Formula	Symmetry	System	Theory	Remark	Result
Bi3S3O2	#139	+3% axial strain along [100] at fixed cross-section	rVV10	-	energy relative to the unstrained cell 7.577 meV/atom; uniaxial stress, positive in tension 3.654 GPa
β-TeO3	-	biaxial ε_∥ = -0.8%, (10-10) plane	rMS-RPBEl	-	energy relative to the unstrained cell 1.529 meV/atom; mean in-plane stress, positive in tension -2.113 GPa
NiBaF6	#166	uniaxial strain ε = +2% along [1-100]	SevenNet-0+D3(BJ) (machine-learned potential)	-	energy relative to the unstrained cell 0.762 meV/atom; uniaxial stress, positive in tension 0.869 GPa
weberite-type TaLa3O7	-	uniaxial strain ε = +1% along [100]	DFT (r2SCAN)	-	energy relative to the unstrained cell 0.842 meV/atom; uniaxial stress, positive in tension 1.804 GPa
GaAgMg2Te4	#121	uniaxial strain ε = +3% along [001]	PET-OMAD-S (machine-learned potential)	-	energy relative to the unstrained cell 2.521 meV/atom; uniaxial stress, positive in tension 0.864 GPa
Al2BP2As	#119	uniaxial strain ε = +1% along [100]	DFT (PBEsol)	-	energy relative to the unstrained cell 0.802 meV/atom; uniaxial stress, positive in tension 1.449 GPa
spinel Al2CdO4	-	applied [110]–[001] shear of +1.5%	DFT (PBEsol)	-	energy relative to the unstrained cell 0.740 meV/atom; shear stress 1.506 GPa
MgCdZnO3	P3m1	+0.75% uniaxial strain along [1-100]	r²SCAN-L	-	energy relative to the unstrained cell 0.197 meV/atom; uniaxial stress, positive in tension 0.693 GPa
BeGeN2	I-42d	+2.4% biaxial strain in the (001) plane	TM	-	energy relative to the unstrained cell 9.439 meV/atom; mean in-plane stress, positive in tension 7.203 GPa
CdBaOPo	#186	+2.25% biaxial strain in (10-10), no Poisson relaxation	DFT (r2SCAN)	-	energy relative to the unstrained cell 7.423 meV/atom; mean in-plane stress, positive in tension 1.672 GPa
ZnTiN2	I-42d	+4.5% biaxial strain in the (001) plane	PET-OMat-S (machine-learned potential)	-	energy relative to the unstrained cell 22.40 meV/atom; mean in-plane stress, positive in tension 6.232 GPa
BaTiO3	Amm2	+4.5% shear strain between [010] and [001]	rigid-ion Morse (force field)	doubtful	energy relative to the unstrained cell 3.955 meV/atom; shear stress 2.209 GPa
CoPdO2 delafossite	-	biaxial ε_∥ = -1.2%, (0001) plane	PET-MAD-S 1.6 (machine-learned potential)	-	energy relative to the unstrained cell 4.303 meV/atom; mean in-plane stress, positive in tension -5.640 GPa
RbC2N2Br	#12	biaxial ε_∥ = -0.75%, (001) plane	WC	-	energy relative to the unstrained cell 0.196 meV/atom; mean in-plane stress, positive in tension -0.067 GPa
PtScLiSi	#216	biaxial ε_∥ = -1%, (001) plane	DFT (PBEsol)	-	energy relative to the unstrained cell 1.772 meV/atom; mean in-plane stress, positive in tension -1.827 GPa
CdMg2O3	#164	biaxial ε_∥ = +1.6%, (10-10) plane	mBEEF	-	energy relative to the unstrained cell 5.010 meV/atom; mean in-plane stress, positive in tension 4.901 GPa
clausthalite (PbSe)	-	biaxial ε_∥ = -1%, (110) plane	GFN1-xTB (tight binding)	-	energy relative to the unstrained cell 2.885 meV/atom; mean in-plane stress, positive in tension -1.824 GPa
ordered Cd0.4Zn0.6Te	#119	applied [100]–[001] shear of +3.6%	AM05	-	energy relative to the unstrained cell 3.028 meV/atom; shear stress 0.835 GPa
W3MoS2Se6	P3m1	+1.5% biaxial strain in the (0001) plane, other dimensions held	optPBE-vdW	-	energy relative to the unstrained cell 6.091 meV/atom; mean in-plane stress, positive in tension 3.146 GPa
Ga2PSb	R3m	-1.2% biaxial strain in the (0001) plane	MACE-MPA-0 (machine-learned potential)	-	energy relative to the unstrained cell 2.647 meV/atom; mean in-plane stress, positive in tension -1.420 GPa
Bi2FeBa3O9	#164	applied [11-20]–[1-100] shear of +6.75%	PET-OMat-S (machine-learned potential)	-	energy relative to the unstrained cell 13.91 meV/atom; shear stress 4.164 GPa
YNbN2	P63/mmc	+3% biaxial strain in the (0001) plane	mBEEF	-	energy relative to the unstrained cell 32.83 meV/atom; mean in-plane stress, positive in tension 14.37 GPa
Mg3SSe2	#71	biaxial ε_∥ = -2%, (001) plane	PET-OMat-S (machine-learned potential)	-	energy relative to the unstrained cell 7.067 meV/atom; mean in-plane stress, positive in tension -2.943 GPa
Ge2Si	#141	biaxial ε_∥ = +2%, (110) plane	GFN1-xTB (tight binding)	-	energy relative to the unstrained cell 6.222 meV/atom; mean in-plane stress, positive in tension 2.060 GPa